MS2 run on VNb2C (P63/mmc, hexagonal) (remark: not the ground state) finished: magnetic moment = 0.4 μ_B/atom
LDA run on MgRu2 (Fd-3m, cubic) finished: magnetic moment = 0.0 μ_B/atom
GGA-PBEsol run on TiAgNiAl (P4mm, tetragonal) (remark: doubtful) finished: magnetic moment = 0.1 μ_B/atom
r²SCAN run on TiCoAs (F-43m, cubic), using the TiCoSb cell parameters finished: magnetic moment = 0.0 μ_B/atom
LDA run on RuRhAgCu (F-43m, cubic), using the RuRhAgAl cell parameters finished: magnetic moment = 0.0 μ_B/atom
AM05 run on CuZnO2 (I-42d) (remark: doubtful: the smearing may have much effect on the result) finished: magnetic moment = 0.0 μ_B/atom